Simulation summary

| Formula | Space group | Functional | Result | measured |
|---|---|---|---|---|
| thiogallate-type cadmium thioaluminate | - | HSE06 | computed band gap 4.02 eV | band gap = 4.2 eV (tetragonal, approximate) |
| TiNb5C4 | C2/m | r2SCAN | phonon-limited resistivity at 300 K along the best direction 27.16 μΩ cm | - |